First-principles data

| compound | case | theory | remark | result |
|---|---|---|---|---|
| α-cristobalite SiO2(101) slab bearing 4.9 single silanols (≡Si-OH) per square nanometer of surface | band of the Si-O stretch of OH bonded to Si (mixed with the motion of the slab's own bonds; bend of OH bonded to Si; the lower in wavenumber of 2 such; 2 modes per cell) at the reacting site after the step O-Hf(C5H5)2Cl* + H2O → O-Hf(C5H5)2(OH)* + HCl (earlier: HfCp2Cl2 binds at O-H and loses Cl as HCl), lateral cell size 1.6 nm² | rev-vdW-DF2 | not checked against measurements; the product may have lower forms | IR intensity per cell from the dynamic dipole normal to the surface 91 km/mol |
| β-Si3N4(0001) with surface densities of 6.0 nm⁻² for NH2 and 6.0 nm⁻² for NH | band of the C-H stretch of CH3 bonded to N (one mode per cell) at the reacting site before the step N-Hf(NH2)(NEtMe)2* + NH3 → N-Hf(NH2)2(NEtMe)* + HNEtMe (earlier: Hf(NEtMe)4 binds at N-H and loses NEtMe as HNEtMe, then NH3 replaces the grafted group's NEtMe with NH2, releasing HNEtMe), lateral cell size 1.5 nm² | DFT-PBEsol | not checked against measurements; rough, from few k-points | per-cell infrared absorption intensity summed over x and y in the surface plane 24 km/mol |
| OH-terminated amorphous InGaZnO4 (6.9 OH nm⁻²) | band of the antisymmetric C-H stretch of CH3 bonded to Al (2 modes per cell) at the reacting site before the step O-AlMe(OiPr)* + H2O → O-Al(OH)(OiPr)* + CH4 (earlier: AlMe2(OiPr) monomer binds at O-H and loses Me as CH4), lateral cell size 1.2 nm² | rev-vdW-DF2 | not checked against measurements; one small patch, and a learned potential made the glass | IR intensity per cell from the dynamic dipole normal to the surface 0.8 km/mol |
| otherwise H-covered Si(001)-2×1 | band of the umbrella of SiH3 bonded to Ge (one mode per cell) at the reacting site after the step SiH3CH3(g) → SiH3* + CH3* (at the two atoms of one dimer (bare Si and bare Ge)), 2.4 nm² cell | r2SCAN+rVV10 | not checked against measurements; the product may have lower forms | IR intensity per cell from the dynamic dipole normal to the surface 130 km/mol |